monoclinic HfO2 [P21/c], Al on Hf's site next to W on Hf's site, charge 0, spin 1/2, about C1 symmetry, nucleus: O with 1 W at 1.93 Å and 2 Hf at 2.16 Å, 1.93 Å from the atom with the most spin
functional: r2SCAN on HSE06 geometries
remark: the sign means little, as η is near 1
¹⁷O quadrupolar coupling constant CQ: -2.29 MHz

alpha-Al2O3, Co_Al defect, charge -1, spin 3/2, about C3 symmetry, nucleus: O with 3 Al at 1.81 to 1.93 Å and 1 Co at 2.14 Å, 2.14 Å from the atom with the most spin, mean of 3 alike
functional: r2SCAN on HSE06 geometries
¹⁷O quadrupolar coupling constant CQ: 2.24 MHz
Voronoi spin population of the atom: 0.048 electrons

HfSiO4 [I41/amd], Ni_Hf defect, charge 0, spin 1, about C1 symmetry, nucleus: O with 1 Si at 1.61 Å, 1 Ni at 2.04 Å and 1 Hf at 2.21 Å, 2.04 Å from the atom with the most spin
functional: r2SCAN on HSE06 geometries
¹⁷O quadrupolar coupling constant CQ: 3.20 MHz
Voronoi spin population of the atom: 0.036 electrons

beta-Ga2O3, Os_Ga defect, charge +2, spin 3/2, on the Ga site with 6 O at a mean 2.00 Å, about Cs symmetry, nucleus: O with 2 Ga at 1.90 to 2.06 Å and 1 Os at 1.92 Å, 1.92 Å from the atom with the most spin, mean of 2 alike
functional: r2SCAN on HSE06 geometries
¹⁷O quadrupolar coupling constant CQ: 4.59 MHz
Voronoi spin population of the atom: 0.190 electrons

quartz (SiO2) [P3221], Ge_Si–Li_i pair, charge 0, spin 1/2, about C1 symmetry, nucleus: O with 1 Si at 1.60 Å and 1 Ge at 1.81 Å, 1.81 Å from the atom with the most spin
functional: r2SCAN on HSE06 geometries
remark: this charge is never the stable one
¹⁷O quadrupolar coupling constant CQ: -4.59 MHz
Voronoi spin population of the atom: 0.169 electrons

tetragonal GeO2, As_Ge–V_O pair, charge 0, spin 1/2, about Cs symmetry, nucleus: O with 2 Ge at 1.83 to 1.92 Å and 1 As at 1.97 Å, 1.92 Å from the atom with the most spin
functional: r2SCAN on HSE06 geometries
remark: this charge is never the stable one
¹⁷O quadrupolar coupling constant CQ: 7.27 MHz
Voronoi spin population of the atom: 0.084 electrons

rutile TiO2 [P42/mnm], F_O–F_O pair, charge +1, spin 1/2, about C1 symmetry, nucleus: O with 3 Ti at 1.88 to 2.03 Å, 2.03 Å from the atom with the most spin
functional: HSE06
remark: this charge is never the stable one; the sign means little, as η is near 1
¹⁷O quadrupolar coupling constant CQ: 1.27 MHz
EFG asymmetry parameter η: 0.93

HfZrO4 [Pc], Y_Hf–V_O pair, polar orthorhombic phase, Hf and Zr in alternate (001) planes, charge 0, spin 1/2, on the O site with 2 Hf and 1 Zr at a mean 2.11 Å, about C1 symmetry, nucleus: O with 1 Hf at 2.00 Å, 1 Zr at 2.12 Å and 1 Y at 2.24 Å, 3.17 Å from the atom with the most spin
functional: r2SCAN on HSE06 geometries
¹⁷O quadrupolar coupling constant CQ: -1.19 MHz
Voronoi spin population of the atom: 0.030 electrons

cubic Y2O3 [Ia-3], Ca_Y–F_O pair, charge +1, spin 1/2, on the Y site with 6 O at a mean 2.28 Å, about C1 symmetry, nucleus: O with 4 Y at 2.22 to 2.38 Å, 2.97 Å from the atom with the most spin
functional: r2SCAN on HSE06 geometries
¹⁷O quadrupolar coupling constant CQ: 1.35 MHz
Voronoi spin population of the atom: 0.074 electrons

A-La2O3, Hf_La–V_La pair, charge -1, spin 1/2, about C1 symmetry, nucleus: O with 1 O at 2.20 Å and 5 La at 2.50 to 2.86 Å, with the most spin
functional: r2SCAN on HSE06 geometries
remark: this charge is never the stable one; not fully relaxed
¹⁷O quadrupolar coupling constant CQ: -7.58 MHz
Voronoi spin population of the atom: 0.507 electrons

rutile SnO2 [P42/mnm], Mo_Sn defect, charge 0, spin 1, about C2h symmetry, nucleus: O with 1 Mo at 2.01 Å and 2 Sn at 2.09 Å, 2.01 Å from the atom with the most spin, mean of 2 alike
functional: r2SCAN on HSE06 geometries
¹⁷O quadrupolar coupling constant CQ: 4.01 MHz
Voronoi spin population of the atom: 0.017 electrons

baddeleyite (ZrO2), Ge_Zr–Nb_Zr pair, charge -2, spin 1/2, about C1 symmetry, nucleus: O with 1 Nb at 2.02 Å and 2 Zr at 2.11 to 2.16 Å, 2.02 Å from the atom with the most spin
functional: PBEsol on HSE06 geometries
remark: the sign means little, as η is near 1
¹⁷O quadrupolar coupling constant CQ: 1.45 MHz

MgO, N_O–H_i pair, charge -1, spin 1/2, about Cs symmetry, nucleus: O with 1 H at 1.92 Å and 6 Mg at 2.04 to 2.25 Å, 1.92 Å from the atom with the most spin
functional: r2SCAN on HSE06 geometries
remark: this charge is never the stable one
¹⁷O quadrupolar coupling constant CQ: -0.43 MHz
Voronoi spin population of the atom: 0.116 electrons

zircon-type ZrSiO4, V_Zr defect, charge -1, spin 1/2, about C1 symmetry, nucleus: O with 1 Si at 1.63 Å and 2 Zr at 2.13 to 2.34 Å, 2.76 Å from the atom with the most spin
functional: HSE06
remark: this charge is never the stable one; the state is in doubt; the sign means little, as η is near 1
¹⁷O quadrupolar coupling constant CQ: 2.82 MHz
EFG asymmetry parameter η: 0.93

bixbyite In2O3, Ir_In defect, charge +1, spin 1/2, on the In site with 6 O at a mean 2.18 Å, about Ci symmetry, nucleus: O with 1 Ir at 2.01 Å and 3 In at 2.21 to 2.29 Å, 2.01 Å from the atom with the most spin, mean of 2 alike
functional: r2SCAN on HSE06 geometries
¹⁷O quadrupolar coupling constant CQ: -4.12 MHz
Voronoi spin population of the atom: 0.049 electrons

wurtzite ZnO [P63mc], Cu on Zn's site next to interstitial Li, charge +1, spin 1/2, about C1 symmetry, nucleus: O with 1 Cu at 1.96 Å and 3 Zn at 2.00 to 2.02 Å, 1.96 Å from the atom with the most spin
functional: r2SCAN on HSE06 geometries
¹⁷O quadrupolar coupling constant CQ: -2.29 MHz
Voronoi spin population of the atom: 0.100 electrons